DFT results

1. orthorhombic Ag6 Cu1 Pd1 (#69): MS1 (remark: doubtful) electronic DOS in a window of about ±0.4 eV centered on the Fermi energy 0.321 states/eV per atom
2. tetragonal B2 Ga1 V5 (#140): r2SCAN electronic DOS in a window of about ±0.4 eV centered on the Fermi energy 0.570 states/eV per atom
3. HfTi2C2N (I4mm), neutral H interstitial, 30-atom cell: HSE06 electronic DOS in a window of about ±0.4 eV centered on the Fermi energy 0.200 states/eV per atom
4. MgNi4Ga3 (R-3m), Si substituting for Ga (8-fold site), 1 in 12: r2SCAN+SOC electronic DOS in a window of about ±0.4 eV centered on the Fermi energy 0.442 states/eV per atom